First-principles data

According to r2SCAN on HSE06 geometries, a pair made of B at the Ga position and the Ga vacancy in ZB AsGa (charge -2, spin 1/2, about Cs symmetry, nucleus: As with 1 B at 2.16 Å and 3 Ga at 2.49 Å, 3.48 Å from the atom with the most spin) has a ⁷⁵As nuclear quadrupole coupling constant of 31.8 MHz and a N↑ − N↓ in the atom's Voronoi cell of 0.036 electrons.